- Ag$_{3}$Ca$_{4}$Ge [R-3m, #166]: HSE06 DOS within ~0.4 eV of E$_{F}$ 0.365 states/eV per atom
- Cu$_{3}$Fe$_{4}$TmO$_{12}$ [Im-3, #204], Ni substituting for Cu, 1 in 6: r2SCAN DOS within ~0.4 eV of E$_{F}$ 0.444 states/eV per atom, spin polarization ratio near the Fermi energy -34.25 %, total spin magnetic moment of the cell 28.86 Bohr magnetons, largest on-site spin moment 3.131 Bohr magnetons
- BaCuAs [P63/mmc], neutral As-on-Cu antisite, 24-atom cell: r2SCAN DOS within ~0.4 eV of E$_{F}$ 0.162 states/eV per atom
- ZnNi$_{2}$RhSc$_{4}$ [R-3m, #166]: r2SCAN+rVV10 DOS within ~0.4 eV of E$_{F}$ 0.606 states/eV per atom
- Al$_{3}$Cu$_{7}$Ca$_{2}$ [P2/m, #10]: HSE06 DOS within ~0.4 eV of E$_{F}$ 0.355 states/eV per atom
- NiMg$_{2}$S$_{4}$ [Imma, #74]: MS2 DOS within ~0.4 eV of E$_{F}$ 0.390 states/eV per atom
- Heusler MnCo2Si [Fm-3m], Li substituting for Co, 1 in 16: HSE12s DOS within ~0.4 eV of E$_{F}$ 0.421 states/eV per atom, spin polarization ratio near the Fermi energy -41.38 %, total spin magnetic moment of the cell 49.13 Bohr magnetons, largest on-site spin moment 3.812 Bohr magnetons
- CsCl-type AlRh, Bi substituting for Al, 1 in 16: HSE06 DOS within ~0.4 eV of E$_{F}$ 0.359 states/eV per atom
- β-MnO2 [P42/mnm], Al substituting for Mn, 1 in 8: PBEsol DOS within ~0.4 eV of E$_{F}$ 0.290 states/eV per atom, spin polarization ratio near the Fermi energy 9.22 %, total spin magnetic moment of the cell 2.572 Bohr magnetons, largest on-site spin moment 2.120 Bohr magnetons
- Ba3Rh3Cu2IrSn6 [F222]: r2SCAN+SOC DOS within ~0.4 eV of E$_{F}$ 0.571 states/eV per atom
- Cr5Te6Se2 [C2/m]: SCAN DOS within ~0.4 eV of E$_{F}$ 0.291 states/eV per atom, spin polarization ratio near the Fermi energy 56.07 %, largest on-site spin moment 3.353 Bohr magnetons
- TaHf$_{2}$S$_{5}$Te [P3m1, #156], Se substituting for S (site 4 of 5), 1 in 20: HSE06+D3(BJ) DOS within ~0.4 eV of E$_{F}$ 0.258 states/eV per atom
- CuPd$_{2}$Ca$_{2}$ [C2/m, #12], Pt substituting for Pd, 1 in 12: OFR2 DOS within ~0.4 eV of E$_{F}$ 0.359 states/eV per atom
- SnTiS$_{3}$Se [Imm2, #44], Sb substituting for Se, 1 in 6: r2SCAN+SOC DOS within ~0.4 eV of E$_{F}$ 0.244 states/eV per atom
- Mg2Rh5CoB2 [P4/mbm], Cu substituting for Mg, 1 in 8: r2SCAN DOS within ~0.4 eV of E$_{F}$ 0.434 states/eV per atom, spin polarization ratio near the Fermi energy -24.04 %, total spin magnetic moment of the cell 12.71 Bohr magnetons, largest on-site spin moment 2.338 Bohr magnetons
- Nb$_{11}$Hf [C2/m, #12], neutral Nb vacancy (site 5 of 5), 36-atom cell: r2SCAN+SOC DOS within ~0.4 eV of E$_{F}$ 1.326 states/eV per atom
- Ga$_{3}$Y [C2/m, #12]: N12 DOS within ~0.4 eV of E$_{F}$ 0.335 states/eV per atom
- SrMgPd5P2 [P4/mmm], neutral Mg interstitial, 36-atom cell: r2SCAN DOS within ~0.4 eV of E$_{F}$ 0.278 states/eV per atom
- Pt$_{5}$Mg$_{2}$Sb [Pbam, #55], Sn substituting for Sb, 1 in 4: HSE06 DOS within ~0.4 eV of E$_{F}$ 0.254 states/eV per atom
- InAuMg$_{2}$ [P4/mmm, #123], neutral B interstitial defect, 32-atom cell: r2SCAN DOS within ~0.4 eV of E$_{F}$ 0.318 states/eV per atom
- InCu$_{10}$La [Pmmm, #47], Pd substituting for Cu (site 3 of 5), 1 in 20: PBEsol DOS within ~0.4 eV of E$_{F}$ 0.406 states/eV per atom
- Sb2CrS6 [P-1], Se substituting for S (next to 1 Cr and 2 Sb), 1 in 24: LDA DOS within ~0.4 eV of E$_{F}$ 0.388 states/eV per atom, total spin magnetic moment of the cell 8.661 Bohr magnetons, largest on-site spin moment 2.492 Bohr magnetons
- Al$_{2}$CuNi$_{2}$Ti [Amm2, #38], neutral Al vacancy (next to 4 Al, 2 Cu, 6 Ni and 2 Ti), 24-atom cell: HSE06 DOS within ~0.4 eV of E$_{F}$ 0.417 states/eV per atom
- Ba6Pt2Au [P-31m], neutral Ba vacancy, 27-atom cell: HSE03 (remark: doubtful) DOS within ~0.4 eV of E$_{F}$ 0.574 states/eV per atom
- Sn3Si7 [Imm2]: TM DOS within ~0.4 eV of E$_{F}$ 0.113 states/eV per atom
- IrInO4 [P21/c]: mBEEF DOS within ~0.4 eV of E$_{F}$ 0.493 states/eV per atom
- NiPt$_{3}$ [P-6m2, #187], neutral Ni vacancy, 36-atom cell: PBEsol DOS within ~0.4 eV of E$_{F}$ 1.506 states/eV per atom, spin polarization ratio near the Fermi energy -33.00 %, total spin magnetic moment of the cell 12.82 Bohr magnetons, largest on-site spin moment 0.897 Bohr magnetons
- CrSnO2 [P63/mmc], Al substituting for Cr, 1 in 8: vdW-DF2 DOS within ~0.4 eV of E$_{F}$ 0.155 states/eV per atom, spin polarization ratio near the Fermi energy 24.85 %, total spin magnetic moment of the cell 20.54 Bohr magnetons, largest on-site spin moment 2.790 Bohr magnetons
- MnCr$_{3}$Hf$_{2}$ [R-3m, #166], Zr substituting for Hf, 1 in 8: LAK DOS within ~0.4 eV of E$_{F}$ 0.647 states/eV per atom
- Y$_{4}$Sb$_{3}$S [Cmmm, #65]: optB88-vdW DOS within ~0.4 eV of E$_{F}$ 0.279 states/eV per atom
- Mo$_{11}$W [Immm, #71], neutral Mo vacancy (site 5 of 5), 24-atom cell: TPSS DOS within ~0.4 eV of E$_{F}$ 0.683 states/eV per atom
- α-Ta2C [P-3m1]: optB86b-vdW+U DOS within ~0.4 eV of E$_{F}$ 0.293 states/eV per atom